First-principles data

a Si vacancy near the interface of SiO2 on Si(001) under 1.5% biaxial compression, 2.1 Å into the Si from interface 1, at a site bonded to 4 Si | r²SCAN (remark: one site in one model; one charge is only metastable; not converged with the cell's size; the same calculation in HSE06 missed its lab check) | transition level above valence band of Si (+2/+1) -0.69 eV
O vacancy near the interfaces of HfO2 over SiO2 on Si(001), 0.5 Å into the amorphous SiO2 from interface 2, the first interface of SiO2 with HfO2, at a site bonded to 2 Hf + 1 Si | HSE06 (remark: one site in one model; the defect moves or rebonds away from this site; this method missed its lab check) | transition level above valence band of Si (+2/0) 0.91 eV | transition level below conduction band of Si (+2/0) 0.21 eV | transition level above valence band of amorphous SiO2 (+2/0) 4.45 eV | transition level below conduction band of amorphous SiO2 (+2/0) 3.02 eV | transition level above valence band of amorphous HfO2 (+2/0) 4.11 eV | transition level below conduction band of amorphous HfO2 (+2/0) 1.44 eV